Computed values

formula; case; theory; remark; result
splitting of chemisorbed CH3F into adsorbed CH3 and a fluorine adatom on Al-terminated Ni2Al3(10-11); -; harmonic transition-state theory on optB88-vdW//rev-vdW-DF2; "the same calculation in rev-vdW-DF2 missed its lab check on barriers; a structure isn't fully relaxed"; "log10 of the rate constant of the forward reaction in s⁻¹ at 200 °C 11.3; log10 of the rate constant of the forward reaction in s⁻¹ at 300 °C 11.7; log10 of the rate constant of the forward reaction in s⁻¹ at 400 °C 11.9; common logarithm of the rate constant of the back reaction in s⁻¹ per site, at 300 °C and unit coverages -15.7; log10 of the reactive sticking probability at 300 °C -0.2"
step SiH3* → SiH2* + H* on Si-precovered CsCl-type RuSi(110) (Ru/Si termination, 14.4 Si nm⁻²); simulation cell of 0.97 nm² in the surface plane; harmonic transition-state theory on RPBE//rev-vdW-DF2; "the surface itself rearranges; the barrier may be too high, as the path starts above the reactants' lowest state"; "log10 of the rate constant of the forward reaction in s⁻¹ at 200 °C 0.0; log10 of the rate constant of the forward reaction in s⁻¹ at 300 °C 2.0; log10 of the rate constant of the forward reaction in s⁻¹ at 400 °C 3.4; common logarithm of the rate constant of the back reaction in s⁻¹ per site, at 300 °C and unit coverages 4.3"
elementary step CHOH* → CH* + OH* on the Al-terminated D0₂₃-ZrAl3(110) slab; -; harmonic transition-state theory on RPBE//rev-vdW-DF2; -; "log10 of the rate constant of the forward reaction in s⁻¹ at 200 °C 8.9; log10 of the rate constant of the forward reaction in s⁻¹ at 300 °C 9.5; log10 of the rate constant of the forward reaction in s⁻¹ at 400 °C 9.9; common logarithm of the rate constant of the back reaction in s⁻¹ per site, at 300 °C and unit coverages -8.0"
reaction Ru(CH2CHCHCH2)(PhEt)* → Ru(CH2CHCHCH)(PhEt)* + H* on Ru(0001) precovered with 10.1 H per nm²; 1.59 nm² cell, PhEt: ethylbenzene; harmonic transition-state theory on r²SCAN+rVV10//rev-vdW-DF2; "the same calculation in rev-vdW-DF2 missed its lab check on clean surfaces' barriers; an adsorbate's ring lies on the surface, and has nearly left its metal; the search may have missed a lower arrangement of the layer; may be too fast, as any rise to the separated fragments isn't counted"; "log10 of the rate constant of the forward reaction in s⁻¹ at 200 °C 6.5; log10 of the rate constant of the forward reaction in s⁻¹ at 300 °C 7.5; log10 of the rate constant of the forward reaction in s⁻¹ at 400 °C 8.2"
Si2H6* dissociation to SiH3SiH2* + H* on Cl/Mo(321) with 7.2 Cl atoms/nm²; simulation cell of 1.11 nm² in the surface plane; harmonic transition-state theory on rev-vdW-DF2; "this method missed its lab check on clean surfaces' barriers; the layer rearranges into a higher form than its reference, and a lower one may exist; an adsorbed state may be short-lived; it may split as it lands"; "log10 of the rate constant of the forward reaction in s⁻¹ at 200 °C 11.9; log10 of the rate constant of the forward reaction in s⁻¹ at 300 °C 12.1; log10 of the rate constant of the forward reaction in s⁻¹ at 400 °C 12.3"
elementary step H2* → 2 H* on the Al/Co-terminated (110) surface of CoAl bearing 7.7 preadsorbed CH3 per nm²; simulation cell of 0.91 nm² in the surface plane; harmonic transition-state theory on rev-vdW-DF2; "this method missed its lab check on clean surfaces' barriers; it may split as it lands"; "log10 of the rate constant of the forward reaction in s⁻¹ at 200 °C -1.9; log10 of the rate constant of the forward reaction in s⁻¹ at 300 °C 0.2; log10 of the rate constant of the forward reaction in s⁻¹ at 400 °C 1.6"
elementary step SiH2I2* → SiHI2* + H* on NiSi(111) (Ni/Si termination, CO precoverage 8.6 nm⁻²); simulation cell of 1.16 nm² in the surface plane; harmonic transition-state theory on RPBE//rev-vdW-DF2; "the surface itself rearranges; it may split as it lands; the layer rearranges into a higher form than its reference, and a lower one may exist; the barrier may be too low, as DFT didn't follow the whole path; the reactant is unbound in this method, so this means little"; "log10 of the rate constant of the forward reaction in s⁻¹ at 200 °C -17.8; log10 of the rate constant of the forward reaction in s⁻¹ at 300 °C -12.5; log10 of the rate constant of the forward reaction in s⁻¹ at 400 °C -8.8"
reaction Sc(acac)3* → Sc(acac)2* + acac* on Al/Sc-terminated Al3Sc(111) precovered with 15.3 Al per nm²; 2.03 nm² cell, acac: acetylacetonate; harmonic transition-state theory on rev-vdW-DF2; "this method missed its lab check on clean surfaces' barriers; the surface itself rearranges; an adsorbed state may be short-lived; the barrier may be far too high, as the path may not begin at the reactant's lowest pose; DFT didn't follow the whole path; may be too fast, as any rise to the separated fragments isn't counted"; "log10 of the rate constant of the forward reaction in s⁻¹ at 200 °C 7.3; log10 of the rate constant of the forward reaction in s⁻¹ at 300 °C 8.5; log10 of the rate constant of the forward reaction in s⁻¹ at 400 °C 9.3"